Computed values

hydroxylated (101) face of α-cristobalite SiO₂ with 4.9 OH nm⁻² present as single silanols, band of the antisymmetric N-H stretch of NH2 bonded to Hf and N (one mode per cell) at the reacting site after the step O-HfCl3* + N2H4 → O-HfCl2(NHNH2)* + HCl (earlier: HfCl4 binds at O-H and loses Cl as HCl), 1.6 nm² cell by PBEsol (remark: not checked against measurements; the product may have lower forms; rough, from few k-points) → IIR per cell (in-plane, x + y) 27 km/mol
hydrolytic scission of the Si–N linkage of Si(NHSiH₃)₃-NH₂, a molecular model of silicon nitride, facilitated by 1,2-diaminoethane in aqueous medium, 3 further explicit waters, etchant at 1 mol/L, associative path by r2SCAN-D4/SMD//B3LYP-D4 (remark: this method missed its lab check; the change with temperature is unreliable; ωB97M-V's Si-N barriers are far below those from measured etch rates) → log10 of the pseudo-first-order Eyring rate constant per bond in s⁻¹ at 80 °C and 1 mol/L etchant 3.0
zinc-blende cadmium(II) sulfide (F4̄3m, no. 216), C dopant on a S site by HSE06 (remark: a further charge may be stable) → highest stable charge q 0.00 e
clean molybdenum (110) surface, ordered monolayer of the sulfonic acid C12H26O3S (R-SO3H → RSO3* + ½ H2, R = dodecyl), 4.09 molecules per nm², 2 per cell by rev-vdW-DF2 (remark: this kind of calculation missed its lab check; such changes were mostly too negative) → work function change upon coating -2.88 eV
amorphous InGaZnO₄ generated with a cooling rate of 270 K/ps, Ga atom (bonded to 4 O; 3.78 Å from the defect) at an O vacancy (charge 0; the missing O was bonded to 1 In, 1 Ga and 2 Zn; nearest metals Ga at 1.5 Å, In at 1.9 Å, Zn at 2.2 Å, Zn at 2.5 Å and In at 3.5 Å) by r2SCAN (remark: not checked against measurements; a learned potential made the glass; with the core hole its sign may differ) → Ga 1s XPS binding energy shift (initial-state approximation) referenced to the mean of all Ga sites in the defect-free film 0.04 eV, initial-state gallium 1s core-electron binding energy minus that of the same atom without the defect 0.01 eV
aqueous conversion of [VF3(H2O)3]⁻ (octahedral, quartet) to [VF3(H2O)2]⁻ (square pyramidal, quartet), balanced by liquid water by LC-ωPBE-D3(BJ)/SMD//B3LYP-D4 with no outer waters (remark: not checked against measurements) → ΔG⦵ at 25 °C 11.2 kJ mol⁻¹
gas-phase abstraction Ir(MeCp)(cod) + OH → Ir(cyclo[C(CH2)CHCHCHCH])(cod) + H2O, cod: 1,5-cyclooctadiene by PBE0-D3(BJ)//ωB97X-D3(BJ) (remark: the same calculation in ωB97M-V missed its lab check on activation energies) → doublet TS enthalpy relative to isolated reactants (T = 298 K) -31.2 kJ mol⁻¹
gaseous ZrBr by ωB97M-V//PBE0-D3(BJ) (remark: spin-orbit coupling is treated only roughly; a ground state's spin is unsure) → quartet → BS doublet spin-state energy ΔE 5.9 kJ mol⁻¹
dissociative electron attachment to gas-phase CBr₃I yielding I⁻ and CBr₃ by r2SCAN-D4//ωB97X-D3(BJ) (remark: not checked against measurements) → thermodynamic energy threshold E_thr at 0 K -1.56 eV
diamond cubic silicon (Fd3̄m, no. 227), complex of substitutional Au and an interstitial H atom, charge 0, spin 1, about Cs symmetry, nucleus: Si with 1 H at 1.69 Å, 3 Si at 2.33 to 2.35 Å and 1 Au at 2.55 Å, 2.55 Å from the atom with the most spin by DD-PBE0 on HSE06 geometries (remark: the ground state is unsure) → atomic spin population (Voronoi partitioning) 0.092 electrons
amorphous Si₄₆N₃₂C₂₆H₂₈ (SiCN:H, [H] = 21 at.%), reaction Si-N + NH3 → Si-NH2 + H-N of one molecule with one Si-N bond, at one 1.79 Å bond picked for a low transition state and for a low product, with the attacked Si bonded to 1 H and 3 N, and the leaving N to 3 Si at angles of 89° and 120° to the bond, before the molecule comes by r2SCAN+rVV10 (remark: the glass is a bond-switching model) → Bader effective charge of the Si being attacked 2.97 e, AIM charge on the departing nitrogen atom -2.31 e
a Si vacancy near the interface of HfO2 on Si(001), 0.3 Å into the Si from interface 1, the upper (001) face of Si against HfO2, at a site bonded to 2 O + 2 Si by HSE06 (remark: one site in one model; one charge is only metastable; includes a wider rearrangement of the stack; not converged with the cell's size; this method missed its lab check) → Et − Ev (0/-1), Si 1.44 eV, thermodynamic transition level (0/-1), energy below the conduction band minimum of Si -0.32 eV, trap energy ET − EV for the 0/-1 transition, with respect to the a-HfO₂ valence band 3.62 eV, (0/-1) charge transition level below the CBM of amorphous HfO₂ 1.94 eV, Et − Ev (-2/-3), Si 1.57 eV, thermodynamic transition level (-2/-3), energy below the conduction band minimum of Si -0.44 eV
amorphous In-Ga-Zn oxide (In:Ga:Zn = 2:1:3), O atom (neighbours Zn at 1.98 Å (which has 3 O), In at 2.09 Å (5 O), In at 2.16 Å (6 O), In at 2.23 Å (4 O); 2.53 Å from the defect) at an O vacancy holding one H (charge 0; as H on metal; the missing O was bonded to 2 In and 2 Zn; nearest metals Zn at 1.9 Å, In at 2.0 Å, Zn at 2.0 Å, In at 2.5 Å and In at 3.5 Å) by r2SCAN (remark: not checked against measurements; a learned potential made the glass; it may ionize in a larger cell; this form is never the stable one in HSE06) → isotropic hyperfine interaction constant of the ¹⁷O nucleus -44.0 MHz, ¹⁷O hyperfine tensor eigenvalue closest to zero -35.7 MHz, intermediate-magnitude principal component of the oxygen-17 hyperfine interaction -35.9 MHz, largest-magnitude principal value of the ¹⁷O hyperfine tensor -60.5 MHz
single layer of SnS-type SnTe, at -2% strain along the zigzag axis with the other axis held, relaxed from a polar start by r2SCAN+rVV10 (remark: not checked against measurements) → valence band maximum relative to the vacuum above (at 0.80 of the way from Γ to X) -3.986 eV, E_CBM(0.83 Γ→Y) − E_vac (top side) -3.365 eV
amorphous 5:1:3 indium-gallium-zinc oxide, In atom (bonded to 4 O and 1 H; to 6 O without the defect; 1.74 Å from the defect) at interstitial H (charge -1; as H on metal; nearest metals Zn at 1.7 Å, In at 1.7 Å, Zn at 2.5 Å, In at 3.1 Å and In at 3.3 Å) by LAK on r2SCAN geometries (remark: such values missed their lab check, which had only other elements; a learned potential made the glass; usually not the lowest form at this charge; the sign means little, as η is near 1) → C_Q(¹¹⁵In) 306 MHz
interstitial Ag in a-Si:H with 10 at.% H, charge -1, Fermi level at mid-gap, mean over cells' lowest sites by DD-PBE0 on r2SCAN geometries (remark: not checked against measurements; a learned potential made the glass) → E_sol vs. isolated Ag atom -2.15 eV
the aqueous conversion of [CdCl(H2O)5]⁺ (octahedral, singlet) to [CdCl(H2O)6]⁺ (pentagonal bipyramidal, singlet), balanced by liquid water by r2SCAN-D4/SMD//B3LYP-D4 with no outer waters (remark: not checked against measurements) → ΔG⦵ at 25 °C 13.3 kJ mol⁻¹
atomic O adsorbed on hydroxylated monoclinic HfO2(-111), with 2.3 terminal OH, 2.3 bridging OH and 2.3 H2O per nm², coverage 0.76 per nm² by rev-vdW-DF2//r2SCAN+rVV10 (remark: not checked against measurements) → adsorbate binding energy Eb (more negative = stronger binding) -2.73 eV, E_ads (vs. ½ O₂) 0.35 eV
the gas-phase dissociative ionization e⁻ + RhCp(OH2) → RhCp + H2O⁺ + 2 e⁻ by r2SCAN-D4//ωB97X-D3(BJ) (remark: not checked against measurements) → thermodynamic energy threshold E_thr at 0 K 13.04 eV
wurtzite AlN with Er on 4.17% of the cation sites, stress-free, one quasi-random Al46Er2N48 cell, lowest unconstrained path found for polarization reversal in 48 formula units by HSE06 on r2SCAN+rVV10 geometries (remark: 4f levels left out) → theoretical band gap (at the transition state) 4.86 eV
CsCl-type RhZn by r2SCAN+SOC (remark: not checked against measurements) → ρ₀ × λ, isotropic constant electron mean free path 7.31 ×10⁻¹⁶ Ω m²
amorphous SiO2 on rutile SnO2(101), O atom (bonded to 3 Sn at 1.98 to 2.05 Å; 0.9 Å into the rutile SnO2 from the interface) in a stack by HSE06 (remark: one small model of the interface) → ground-state IAO charge of O -0.89 e
a-Si₃N₄ slab terminated by NH₂ (4.3 nm⁻²) and NH (4.3 nm⁻²), reaction [C2F3O2]* + Hf(NMe2)4 → NMe2* + [C2F3O2]Hf(NMe2)3 (Hf(NMe2)4 = tetrakis(dimethylamido)hafnium) at a full inhibitor layer of CF3COOH (bound by CF3COOH + NH2* → C2O2F3* + NH3; 3.4 per nm²), less one molecule per cell,, 1.16 nm² cell by rev-vdW-DF2//r2SCAN+rVV10 (remark: not checked against measurements; its edge-sharing tetrahedra may be unusually reactive; one patch of a glass that a learned potential made; the slab has a lower form) → final-state energy with products adsorbed, relative to reactants at infinite separation -1.26 eV, ΔE, separated reactants → separated products -0.83 eV
third transition state in the aqueous cleavage of the Si-O bond of Si(OH)2F-OSiH3 (a cluster model of SiO2) by two HF, 3 further explicit waters, etchant at 1 mol/L, its parts already together, associative path; at this point: Si-O breaks and H transfer by B3LYP-D4/C-PCM → Si–O distance to the leaving group 2.244 angstrom, imaginary frequency (absolute value) 149 cm^-1
zinc-blende SiGe (F-43m), Cu on Si's site, an ordered alloy, in its lowest form at each charge by DD-r2SCAN (remark: not checked against measurements) → algebraically smallest eigenvalue of Pij, the elastic dipole tensor, in the -2 charge state with EF at the valence-band edge (positive if the crystal expands) -4.7 eV, elastic dipole tensor, middle principal component, q = -2, EF at VBM, positive if the defect expands the lattice 1.6 eV, most positive principal value of the elastic dipole tensor for charge state -2, Fermi level pinned at the VBM (positive for an expansive defect) 1.6 eV
wurtzite-type Al₀.₇₅Sc₀.₂₅N with lanthanum substituted on 16.7% of the cation sites, (0001) film at -1% biaxial strain, one quasi-random Al28Sc12La8N48 cell by r2SCAN+rVV10 (remark: not checked against measurements) → static dielectric constant perpendicular to c at fixed strain 12.75, static dielectric constant along c at fixed strain 15.67
Au (Fm-3m), cleavage through a sheet of Sn on Au sites in the (111) plane, 3.39 Sn per nm² or 1 per 4 primitive cells of the plane, neutral cell, cut between atomic planes 2.38 Å apart by PBEsol on rescaled r2SCAN geometries (remark: the same calculation in r2SCAN missed its lab check) → change in relaxed ideal work of fracture per Sn atom (energy at the new surface minus that in the bulk, negative if embrittling) -0.75 eV, relative change in relaxed W_sep vs. the pure crystal -20.8 %
pristine Cu(111), reaction [C4H9S]* + Ru(tmm)(CO)3 → [C4H9S]Ru(tmm)(CO)2* + CO (Ru(tmm)(CO)3 = tricarbonyl(trimethylenemethane)ruthenium) at a full inhibitor layer of butanethiol (bound by BuSH → C4H9S* + ½ H2; 6.1 per nm²), 1.48 nm² cell, gas at 10 Pa by transition-state theory on r2SCAN+rVV10 (remark: not checked against measurements; from a constrained structure, not a true saddle; the final products' energy is unknown; with estimated vibrations) → log10 of the site-normalised net rate (s⁻¹) at 150 °C, parallel reactions not considered -87.0, log10 of the site-normalised net rate (s⁻¹) at 250 °C, parallel reactions not considered -70.5, log10 of the site-normalised net rate (s⁻¹) at 350 °C, parallel reactions not considered -59.3
FeCl₂(101̄4) slab, reaction Fe* + Cl* + H2(g) → FeH* + HCl(g) at a top Fe atom (originally bonded to 5 Cl), 1.50 nm² cell by rev-vdW-DF2//r2SCAN+rVV10 (remark: not checked against measurements; a structure isn't fully relaxed; its electronic state is in doubt) → reaction energy of ligand uptake 1.45 eV
one Pb atom on free-standing monolayer 1H-TaS2 with one Ta vacancy by r2SCAN+rVV10 on rev-vdW-DF2 geometries (remark: not checked against measurements; noisy, as this method makes the sheet falsely magnetic) → activation energy for penetration of the sheet from the site where it lands 0.95 eV
Ni₂NbSn (Fm3̄m, no. 225), r2SCAN structure by PBEsol + Boltzmann transport with a constant mean free path (remark: not checked against measurements; the lattice has imaginary phonons at 295 K in one or more functionals) → Δρ⊥/ρ0 (orbital, averaged over three axes, Bλ = 100 T·nm) 0.25 %, Δρ⊥/ρ0 (orbital, averaged over three axes, Bλ = 1000 T·nm) 11 %, longitudinal orbital magnetoresistance Δρ/ρ at Bℓ = 100 T nm, averaged over three axes 0.25 %, longitudinal orbital magnetoresistance Δρ/ρ at Bℓ = 1000 T nm, averaged over three axes 9.5 %
interstitial chlorine in amorphous gallium zinc oxide (Ga:Zn = 5:1), charge -1, as a chloride ion, with Cl bonded to Zn at 2.26 Å, Ga at 2.49 Å, Zn at 2.76 Å by r2SCAN (remark: a learned potential made the glass) → ω_max of the defect (harmonic, host fixed) 286 cm^-1, Bader charge q_Bader of that Cl -0.65 e